First-principles data

rhombohedral Al₃ScZn₂O₈ [#166], biaxially strained by +0.8% in the (0001) plane by HSE06 => theoretical smallest direct gap 5.412 eV
monoclinic Si₂CGe [#8], biaxially strained by +2% in the (001) plane by PBEsol => volume 15.5 Å³/atom